Calculated properties

r²SCAN + SOC predicts that holes in beta-K2Hg3Ge2S8 has a Seebeck coefficient (1e+18 cm⁻³ doping, 600 K) of 567 uV/K, a Seebeck coefficient (1e+19 cm⁻³ doping, 600 K) of 370 uV/K, a Seebeck coefficient (1e+20 cm⁻³ doping, 600 K) of 185 uV/K and a Seebeck coefficient (1e+21 cm⁻³ doping, 600 K) of 65 uV/K.